Simulation summary

Within r²SCAN+rVV10, monoclinic C3H5NO3 [P21/c] is found to have a bulk modulus of 20 GPa.
Zr2RhAu3 [P4mm] was studied in r²SCAN, where its bulk modulus equals 169 GPa.
Within r²SCAN, orthorhombic BaGaO4B [Pccn] is found to have a bulk modulus of 68 GPa.
Sr3Pd2Ag4 [C2/m] was studied in r²SCAN, where its bulk modulus equals 48 GPa.
Y2FeGa8 [P4/mmm] was studied in r²SCAN, where its bulk modulus equals 78 GPa.
Within r²SCAN+rVV10, monoclinic CrAgP2Se6 [C2] is found to have a bulk modulus of 32 GPa.
Within r²SCAN, tetragonal Al4NiY2Ge2 [I4/mmm] is found to have a bulk modulus of 97 GPa.
Mg2ZrRh4Sn [P4/mmm] was studied in r²SCAN, where its bulk modulus equals 164 GPa.
hexagonal Ca3BO3P [P63/mmc] was studied in r²SCAN, where its bulk modulus equals 72 GPa.
monoclinic ordered Rb0.5Na3.5CoO3 [C2/m] was studied in r²SCAN+U, where its bulk modulus equals 51 GPa.
tetragonal Sc2Ca2Sb2O [I4/mmm] was studied in r²SCAN, where its bulk modulus equals 67 GPa.
Within r²SCAN, orthorhombic YTaO8Te2 [Cmce] is found to have a bulk modulus of 80 GPa.